First-principles data

formula	space group	system	theory	remark	result
HfSe	P6_3/mmc	neutral Se-site vacancy (VSe), 36-atom cell	MS-PBEl	-	DOS near E_F (about ±0.4 eV) 0.377 states/eV per atom
MgTi4Rh5(110) slab	P4/mmm	6.6 Å film	PBEsol	-	electron work function 4.40 eV
BaCaRu2O8	P-1	N substituting for O (4-fold site), 1 in 24	HSE06	-	lattice parameter along the a axis 5.399 Å; c-axis length 22.61 Å; d_avg (doped site to nearest atom) 1.639 Å; relative change in volume per atom 0.438 %
Hf2Pt9Sb	P4/mmm	neutral Pt-site vacancy (VPt) (site 1 of 4), 24-atom cell, from the pure elements	HSE06	doubtful: it includes the strain energy of another functional's geometry	ΔE_f 0.90 eV
Sc5RuPd4(110) slab	P4/mmm	6.9 Å film	r2SCAN	-	surface formation energy 1.50 J/m2
MnGaGe	P4/nmm	Ni substituting for Ge, 1 in 8	PET-OMat-S (machine-learned potential)	-	ΔE_sub 0.08 eV
Ba2IrGaN	P4/mmm	O substituting for N (ON), 25% O	TM	doubtful: the cells may differ in a second way, such as a distortion that only some of them made, so their differences needn't come from the stated change	DOS near E_F (about ±0.4 eV) 0.576 states/eV per atom
MoReS4	-	neutral Mo-on-Re antisite (site 2 of 2) in a sheet, 36-atom cell	HSE06	doubtful: a missing or small moment may come from starting with too little spin, or none	calculated largest eigenvalue gap in the neighborhood of the Fermi level 0.719 eV; calculated E_gap (HOMO-LUMO) 0.000 eV
Cr2Mn3Al	P4/mmm	-	r2SCAN	-	frequency of the lowest Γ-point optical mode (negative values denote imaginary frequencies) 120.7 cm-1
Rb3TaSe2Po2(110) slab	Fmm2	17.0 Å film	HSE06	-	CBM depth below vacuum 2.91 eV
CoNi3(10-10) slab	R-3m	6.4 Å film	HSE06	doubtful: the cells may be in different spin or electronic states, so their differences needn't come from the stated change	DOS near E_F (about ±0.2 eV) 0.306 states/eV per atom; near-E_F spin polarization -18.80 %; maximum local spin moment 2.235 Bohr magnetons
Hf3ZrTi2N4	Cm	-	r2SCAN	-	average nearest-neighbor distance around Zr (CN = 4) 2.277 Å; average nearest-neighbor distance around Hf (CN = 4) 2.257 Å
CuRh2O4	Fd-3m	neutral Rh vacancy, 28-atom cell	HISS	-	net spin magnetisation per cell 7 Bohr magnetons; maximum local spin moment 0.808 Bohr magnetons
Co3NiCu3	Imm2	-	EAM (force field)	-	frequency of the lowest Γ-point optical mode (negative values denote imaginary frequencies) 70.57 cm-1
Nb2AlC MAX phase	P6_3/mmc	Br substituting for C (BrC), 1 in 8	TM	doubtful: it includes the strain energy of another functional's geometry	ΔE_sub 5.58 eV
palladium tetrafluoride	Fdd2	-	HISS	-	calculated band gap E_g 3.92 eV
RbMnO4	Pnma	(001) surface, 11.4 Å film	r2SCAN	-	ionization potential 7.63 eV
B11 TiAu	-	Cd substituting for Ti (CdTi), 1 in 16	r2SCAN	-	lattice parameter along the a axis 3.346 Å; c-axis length 6.068 Å; average distance from the dopant site to its 14 nearest neighbors 3.027 Å; relative change in volume per atom 0.908 %
tin dioxide	P-3m1	2D form, 3 layers	rev-vdW-DF2	doubtful	directionally averaged hole effective mass (harmonic mean) 5.251 m_0
KLi2LuSb2	P-3m1	Sr substituting for Lu (SrLu), 1 in 4	r2SCAN	-	lattice parameter along the a axis 4.710 Å; c-axis length 8.558 Å; average distance from the dopant site to its 12 nearest neighbors 3.258 Å; relative change in volume per atom 2.512 %
Zr5Rh2Pt	Fmmm	neutral B interstitial, 32-atom cell	HSE12s	-	DOS near E_F (about ±0.4 eV) 0.848 states/eV per atom
ordered AlP0.5As0.25Sb0.25	P3m1	neutral antisite As on the Sb sublattice (AsSb), 72-atom cell	HSE06	-	calculated largest eigenvalue gap in the neighborhood of the Fermi level 1.224 eV; calculated E_gap (HOMO-LUMO) 1.224 eV
Au2AgPd7Sn2	Cm	-	MS-PBEl	doubtful: it includes the strain energy of another functional's geometry	ΔH_f -0.29 eV/atom
Mg2CdSe2Te	Cmc2_1	-	HSE06	-	calculated band gap E_g 2.78 eV